Simulation summary

the aqueous oxidation of the Si-Si bond of SiF3-SiH3 (a cluster model of silicon) by ClO⁻, 3 further explicit waters, etchant at 1 mol/L, a second alternative to the lowest path found, multistep oxidation by PBE0-D3(BJ)/SMD//B3LYP-D4 (remark: this method missed its lab check; rough, as a constrained structure stands in for a saddle; only the oxidant's O transfer was searched, and its Cl transfer may be much faster) -> Gibbs energy of activation at 25 °C taken as the largest increase from the reactants or any preceding minimum 65.0 kJ/mol
aqueous-phase Si–H scission of SiH(OH)$_{2}$-H by the HF$_{2}$⁻ ion, 3 additional explicit H₂O, etchant at 1 mol L⁻¹, associative reaction path by ωB97M-V/SMD//B3LYP-D4 (remark: this method missed its lab check) -> Gibbs energy of activation at 25 °C taken as the largest increase from the reactants or any preceding minimum 53.4 kJ/mol, log10(k$_{Eyring}$/s⁻¹) per bond at 25 °C with 1 mol/L etchant 3.4, per-bond log_10(k$_{TST}$/L mol⁻¹ s⁻¹) at 25 °C in the dilute limit 3.4